Cs$_{2}$Sn$_{3}$Sb$_{2}$S$_{10}$ (P2$_{1}$/c, #14)
functional: r2SCAN+rVV10
Bader partial charge averaged over Cs sites: 0.83 e
Bader partial charge averaged over Sn sites: 1.65 e
Bader partial charge averaged over Sb sites: 1.24 e
Bader partial charge averaged over S sites: -0.91 e